First-principles data

AgLa3Sn3 (010) surface (Cmcm) by r2SCAN → work function 2.93 eV